Calculations on an O atom (bonded to 3 In and 1 Zn at 2.05 to 2.29 Å) in amorphous In-Ga-Zn oxide (In:Ga:Zn = 2:1:3) (defect-free, quenched sample 6) with r2SCAN (remark: such values missed their lab check; a learned potential made the glass) yield a quadrupole coupling C_Q of ¹⁷O of -1.87 MHz and a field-gradient asymmetry η of 0.68.

Calculations on an O atom (bonded to 1 In and 2 Ga; 3.45 Å from the defect) at interstitial H (charge +1; as a hydroxyl; nearest metals In at 2.5 Å, Ga at 2.7 Å, In at 2.7 Å, In at 2.8 Å and Ga at 2.9 Å) in amorphous In-Ga mixed oxide with a molar In-to-Ga ratio of 1:1 with LAK on r2SCAN geometries (remark: such values missed their lab check; a learned potential made the glass) yield a quadrupole coupling C_Q of ¹⁷O of 4.22 MHz.

With HSE06 on r2SCAN geometries, we obtain for an O atom (bonded to 4 In at 2.16 to 2.30 Å) in amorphous In-Ga oxide (In:Ga = 2:1) (defect-free, quenched sample 3) (remark: such values missed their lab check; a learned potential made the glass) a quadrupole coupling C_Q of ¹⁷O of -2.09 MHz.

With HSE06 on r2SCAN geometries, we obtain for an O atom (bonded to 3 In and 1 Ga; to 2 In and 1 Ga without the defect; 3.12 Å from the defect) at an O vacancy with one H 2.9 Å away (charge -1; as H on metal; the missing O was bonded to 2 In, 1 Ga and 1 Zn; the metals nearest to the vacant site are Ga at 1.4 Å, In at 2.0 Å, In at 2.2 Å, Zn at 2.4 Å and Ga at 3.2 Å) in amorphous In-Ga-Zn-O (In:Ga:Zn = 3:1:1) (remark: such values missed their lab check; a learned potential made the glass; the structure isn't a minimum in HSE06; it may ionize in a larger cell; metals trap two of the electrons, and in HSE06 such forms are almost never as stable as charge +1) a quadrupole coupling C_Q of ¹⁷O of 3.30 MHz.

Calculations on an O atom (bonded to 2 In and 2 Zn; 3.26 Å from the defect) at an O vacancy holding one H (charge -1; as H on metal; the missing O was bonded to 1 In and 2 Zn; nearest metals Zn at 1.9 Å, Zn at 2.0 Å, In at 2.4 Å, In at 2.7 Å and Zn at 2.8 Å) in amorphous In-Ga-Zn-O (In:Ga:Zn = 5:1:6) with r2SCAN (remark: such values missed their lab check; a learned potential made the glass; metals trap two of the electrons, and in HSE06 such forms are almost never as stable as charge +1) yield a quadrupole coupling C_Q of ¹⁷O of 1.72 MHz and a field-gradient asymmetry η of 0.69.

With HSE06 on r2SCAN geometries, we obtain for an O atom (bonded to 2 In and 2 Ga at 1.92 to 2.29 Å) in amorphous In-Ga mixed oxide with a molar In-to-Ga ratio of 1:2 (undefected host, quenched structure no. 7) (remark: such values missed their lab check; a learned potential made the glass) a quadrupole coupling C_Q of ¹⁷O of 1.49 MHz.

Calculations on an O atom (of a hydroxyl; neighbours Ga at 1.94 Å (which has 3 O), Zn at 2.10 Å (4 O), Zn at 2.12 Å (4 O); H at 0.971 Å; 0.97 Å from the defect) at interstitial H (charge -1; as a hydroxyl; nearest metals Ga at 2.4 Å, Zn at 2.5 Å, Ga at 2.7 Å, Zn at 2.8 Å and Ga at 2.9 Å) in amorphous Ga-Zn oxide (Ga:Zn = 2:1) with r2SCAN (remark: such values missed their lab check; a learned potential made the glass; metals trap two of the electrons; includes a lasting rearrangement of the glass) yield a quadrupole coupling C_Q of ¹⁷O of -6.56 MHz and a field-gradient asymmetry η of 0.72.

Calculations on an O atom (bonded to 2 In and 1 Zn; 2.62 Å from the defect) at an O vacancy (charge 0; the missing O was bonded to 2 In, 1 Ga and 1 Zn; nearest metals In at 1.7 Å, Ga at 1.8 Å, In at 2.7 Å, Zn at 2.7 Å and Ga at 3.6 Å) in amorphous In-Ga-Zn-O (In:Ga:Zn = 3:1:2) with LAK on r2SCAN geometries (remark: such values missed their lab check; a learned potential made the glass) yield a quadrupole coupling C_Q of ¹⁷O of 3.94 MHz.

With LAK on r2SCAN geometries, we obtain for an O atom (bonded to 3 In; 2.67 Å from the defect) at interstitial H (charge -1; as H on metal; nearest metals Zn at 1.7 Å, In at 2.1 Å, In at 2.2 Å, In at 3.0 Å and In at 3.0 Å) in amorphous In-Zn mixed oxide with a molar In-to-Zn ratio of 2:1 (remark: such values missed their lab check; a learned potential made the glass; usually not the lowest form at this charge) a quadrupole coupling C_Q of ¹⁷O of 3.72 MHz.

With HSE06 on r2SCAN geometries, we obtain for an O atom (bonded to 1 Ga and 3 Zn; 2.76 Å from the defect) at an O vacancy with one H 2.8 Å away (charge -1; as H on metal; the missing O was bonded to 1 Ga and 2 Zn; the metals nearest to the vacant site are Zn at 1.5 Å, Ga at 1.6 Å, Zn at 1.9 Å, Zn at 3.2 Å and Zn at 3.5 Å) in amorphous Ga-Zn oxide (Ga:Zn = 1:5) (remark: such values missed their lab check; a learned potential made the glass; metals trap two of the electrons, and in HSE06 such forms are almost never as stable as charge +1) a quadrupole coupling C_Q of ¹⁷O of -4.88 MHz.

With r2SCAN, we obtain for an O atom (bonded to 1 In and 2 Ga; 3.95 Å from the defect) at an O vacancy holding one H (charge -1; as H on metal; the missing O was bonded to 2 In and 2 Ga; nearest metals In at 1.6 Å, In at 2.1 Å, Ga at 2.2 Å, Ga at 2.3 Å and Zn at 3.4 Å) in amorphous In-Ga-Zn-O (In:Ga:Zn = 2:3:1) (remark: such values missed their lab check; a learned potential made the glass; metals trap two of the electrons, and in HSE06 such forms are almost never as stable as charge +1) a quadrupole coupling C_Q of ¹⁷O of 5.88 MHz and a field-gradient asymmetry η of 0.47.

Calculations on an O atom (bonded to 4 Zn at 1.87 to 2.19 Å) in amorphous In-Zn mixed oxide with a molar In-to-Zn ratio of 1:5 (undefected host, quenched structure no. 6) with r2SCAN (remark: such values missed their lab check; a learned potential made the glass) yield a quadrupole coupling C_Q of ¹⁷O of 3.12 MHz and a field-gradient asymmetry η of 0.49.

Calculations on an O atom (bonded to 1 Ga and 2 Zn; 3.75 Å from the defect) at an O vacancy (charge +2; the missing O was bonded to 3 Zn; nearest metals Zn at 2.1 Å, Zn at 2.7 Å, Zn at 2.7 Å, Ga at 3.2 Å and Zn at 3.3 Å) in amorphous Ga-Zn oxide (Ga:Zn = 1:2) with LAK on r2SCAN geometries (remark: such values missed their lab check; a learned potential made the glass; includes a lasting rearrangement of the glass) yield a quadrupole coupling C_Q of ¹⁷O of 4.53 MHz.

With r2SCAN, we obtain for an O atom (bonded to 2 In and 1 Ga at 1.84 to 2.25 Å) in amorphous In-Ga-Zn oxide (In:Ga:Zn = 1:3:2) (defect-free, quenched sample 8) (remark: such values missed their lab check; a learned potential made the glass) a quadrupole coupling C_Q of ¹⁷O of 5.16 MHz and a field-gradient asymmetry η of 0.37.

Calculations on an O atom (bonded to 1 Ga and 2 Zn; 2.80 Å from the defect) at an O vacancy holding two H (charge 0; as two H on metals; the missing O was bonded to 1 Ga and 2 Zn; nearest metals Ga at 1.8 Å, Zn at 2.0 Å, Zn at 2.1 Å, Zn at 2.8 Å and Zn at 3.7 Å) in amorphous Ga-Zn mixed oxide with a molar Ga-to-Zn ratio of 1:1 with r2SCAN (remark: such values missed their lab check; a learned potential made the glass) yield a quadrupole coupling C_Q of ¹⁷O of 5.13 MHz and a field-gradient asymmetry η of 0.22.

With HSE06 on r2SCAN geometries, we obtain for an O atom (bonded to 3 In and 1 Ga; to 2 In and 1 Ga without the defect; 2.61 Å from the defect) at an O vacancy holding two H (charge 0; as two H on metals; the missing O was bonded to 3 In and 1 Ga; nearest metals Ga at 2.1 Å, In at 2.2 Å, In at 2.2 Å, In at 2.3 Å and In at 3.6 Å) in amorphous In-Ga mixed oxide with a molar In-to-Ga ratio of 3:1 (remark: such values missed their lab check; a learned potential made the glass) a quadrupole coupling C_Q of ¹⁷O of 3.38 MHz.

Calculations on an O atom (bonded to 3 Ga at 1.87 to 1.95 Å) in amorphous Ga2O3 (defect-free, quenched sample 7) with HSE06 on r2SCAN geometries (remark: such values missed their lab check; a learned potential made the glass) yield a quadrupole coupling C_Q of ¹⁷O of 5.54 MHz.

Calculations on an O atom (bonded to 2 In and 1 Ga; to 3 In and 1 Ga without the defect; 2.56 Å from the defect) at an O vacancy holding one H (charge +1; as H on metal; the missing O was bonded to 4 In; nearest metals In at 2.0 Å, In at 2.5 Å, In at 2.6 Å, In at 3.4 Å and In at 4.2 Å) in amorphous In-Ga-Zn-O (In:Ga:Zn = 10:1:1) with HSE06 on r2SCAN geometries (remark: such values missed their lab check; a learned potential made the glass) yield a quadrupole coupling C_Q of ¹⁷O of 3.17 MHz.

Calculations on an O atom (bonded to 3 Ga at 1.82 to 2.11 Å) in amorphous Ga-Zn mixed oxide with a molar Ga-to-Zn ratio of 5:1 (undefected host, quenched structure no. 5) with HSE06 on r2SCAN geometries (remark: such values missed their lab check; a learned potential made the glass) yield a quadrupole coupling C_Q of ¹⁷O of 3.63 MHz.

With r2SCAN, we obtain for an O atom (bonded to 1 In, 1 Ga and 1 Zn at 1.81 to 2.14 Å) in amorphous In-Ga-Zn-O (In:Ga:Zn = 1:2:1) (undefected host, quenched structure no. 7) (remark: such values missed their lab check; a learned potential made the glass) a quadrupole coupling C_Q of ¹⁷O of 5.37 MHz and a field-gradient asymmetry η of 0.14.

Calculations on an O atom (bonded to 4 In; 3.38 Å from the defect) at an O vacancy with one H 2.4 Å away (charge -1; as H on metal; the missing O was bonded to 1 In, 1 Ga and 2 Zn; the metals nearest to the vacant site are In at 1.7 Å, In at 1.9 Å, Ga at 2.5 Å, In at 2.5 Å and In at 3.4 Å) in amorphous In-Ga-Zn-O (In:Ga:Zn = 3:2:1) with LAK on r2SCAN geometries (remark: such values missed their lab check; a learned potential made the glass; it may ionize in a larger cell; metals trap two of the electrons, and in HSE06 such forms are almost never as stable as charge +1) yield a quadrupole coupling C_Q of ¹⁷O of -1.20 MHz.

With HSE06 on r2SCAN geometries, we obtain for an O atom (bonded to 1 In and 3 Ga at 1.82 to 2.34 Å) in amorphous In-Ga-Zn-O (In:Ga:Zn = 1:4:1) (undefected host, quenched structure no. 3) (remark: such values missed their lab check; a learned potential made the glass) a quadrupole coupling C_Q of ¹⁷O of -3.74 MHz.

Calculations on an O atom (bonded to 3 In; 3.09 Å from the defect) at interstitial H (charge -1; as H on metal; nearest metals In at 1.9 Å, In at 1.9 Å, In at 2.3 Å, In at 3.0 Å and Zn at 3.6 Å) in amorphous In-Zn mixed oxide with a molar In-to-Zn ratio of 5:1 with HSE06 on r2SCAN geometries (remark: such values missed their lab check; a learned potential made the glass; usually not the lowest form at this charge) yield a quadrupole coupling C_Q of ¹⁷O of 6.14 MHz.

Calculations on an O atom (bonded to 3 Ga at 1.86 to 1.93 Å) in amorphous In-Ga mixed oxide with a molar In-to-Ga ratio of 1:5 (undefected host, quenched structure no. 6) with HSE06 on r2SCAN geometries (remark: such values missed their lab check; a learned potential made the glass) yield a quadrupole coupling C_Q of ¹⁷O of 5.82 MHz.

Calculations on an O atom (bonded to 1 In, 1 Ga and 2 Zn; 2.64 Å from the defect) at an O vacancy with one H 3.4 Å away (charge -1; as H on metal; the missing O was bonded to 2 Ga and 2 Zn; the metals nearest to the vacant site are Zn at 1.3 Å, Zn at 1.6 Å, Ga at 2.3 Å, In at 2.8 Å and Ga at 3.2 Å) in InGaZnO4 (amorphous, quench rate = 3 K/ps) with LAK on r2SCAN geometries (remark: such values missed their lab check; a learned potential made the glass; it may ionize in a larger cell; metals trap two of the electrons, and in HSE06 such forms are almost never as stable as charge +1) yield a quadrupole coupling C_Q of ¹⁷O of -2.83 MHz.

Calculations on an O atom (bonded to 2 In and 2 Zn at 1.94 to 2.23 Å) in amorphous In-Zn mixed oxide with a molar In-to-Zn ratio of 1:2 (undefected host, quenched structure no. 4) with r2SCAN (remark: such values missed their lab check; a learned potential made the glass; the sign means little, as η is near 1) yield a quadrupole coupling C_Q of ¹⁷O of 1.92 MHz and a field-gradient asymmetry η of 0.93.

Calculations on an O atom (bonded to 2 In and 2 Zn at 1.95 to 2.21 Å) in amorphous In-Ga-Zn-O (In:Ga:Zn = 2:1:2) (undefected host, quenched structure no. 6) with r2SCAN (remark: such values missed their lab check; a learned potential made the glass) yield a quadrupole coupling C_Q of ¹⁷O of 1.38 MHz and a field-gradient asymmetry η of 0.61.

With HSE06 on r2SCAN geometries, we obtain for an O atom (bonded to 2 In, 1 Ga and 1 Zn at 1.84 to 2.30 Å) in amorphous In-Ga-Zn-O (In:Ga:Zn = 4:1:1) (undefected host, quenched structure no. 6) (remark: such values missed their lab check; a learned potential made the glass) a quadrupole coupling C_Q of ¹⁷O of -2.95 MHz.